[GGA-PBE] trigonal ScZr2W6 in No. 164: crystal density = 13.16 g cm⁻³, energy relative to competing phases = 16 meV atom⁻¹, cohesive energy Ec = 7.51 eV/atom, DOS(EF) = 0.74 per eV per atom
[r²SCAN] cubic LaMo3B3 in No. 223: crystal density = 6.96 g cm⁻³, energy relative to competing phases = 605 meV atom⁻¹, cohesive energy Ec = 5.47 eV/atom, DOS(EF) = 0.67 per eV per atom
[r²SCAN] IrPbSn in F-43m: crystal density = 12.50 g cm⁻³, cohesive energy Ec = 4.47 eV/atom, DOS(EF) = 0.419 per eV per atom
[r²SCAN] Ba2NiSi3 in P-62m: crystal density = 4.73 g cm⁻³, energy relative to competing phases = 3 meV atom⁻¹, cohesive energy Ec = 4.34 eV/atom, DOS(EF) = 0.43 per eV per atom
[r²SCAN] monoclinic Er2Rh2ZnGa3 in No. 8: crystal density = 9.61 g cm⁻³, DOS(EF) = 0.525 per eV per atom
[r2SCAN+rVV10] monoclinic SrSnS2 in No. 11: crystal density = 4.29 g cm⁻³, energy relative to competing phases = 56 meV atom⁻¹, cohesive energy Ec = 4.35 eV/atom
[r2SCAN+rVV10] Y5H7Se4 in R3m: crystal density = 5.44 g cm⁻³, energy relative to competing phases = 24 meV atom⁻¹, cohesive energy Ec = 4.49 eV/atom
[r²SCAN] orthorhombic Ba3CaNd8Pd4O20 in No. 41, spin polarization neglected: crystal density = 7.25 g cm⁻³
[r2SCAN+rVV10] trigonal Li3LaBi2 in No. 164: crystal density = 6.60 g cm⁻³, energy relative to competing phases = -32 meV atom⁻¹, cohesive energy Ec = 3.25 eV/atom
[r²SCAN] TbRhP in P-6m2: crystal density = 8.72 g cm⁻³, energy relative to competing phases = 47 meV atom⁻¹, DOS(EF) = 0.53 per eV per atom
[r²SCAN] rhombohedral Pd2ZrAl in No. 166: crystal density = 8.08 g cm⁻³, energy relative to competing phases = 17 meV atom⁻¹, cohesive energy Ec = 5.21 eV/atom, DOS(EF) = 0.71 per eV per atom
[r2SCAN+rVV10] Cs2PbBr6 in P21/c: crystal density = 4.51 g cm⁻³, energy relative to competing phases = 27 meV atom⁻¹, cohesive energy Ec = 2.80 eV/atom